First-principles data

Compound & Space group & Theory & Total magnetic moment per atom [μ_B/atom] \\
\hline
SrLaZnTl & F-43m & r2SCAN & 0.0 \\
HfTiO$_{2}$ & Imm2 & r2SCAN+U & 0.0 \\
Cs$_{4}$Na$_{2}$Y$_{2}$(O$_{2}$)F$_{10}$ & Fmmm & r2SCAN+rVV10 & 0.0 \\
NaHg$_{2}$GaTe$_{4}$ & I$\bar{4}$2m & HSE06+D3 & 0.0 \\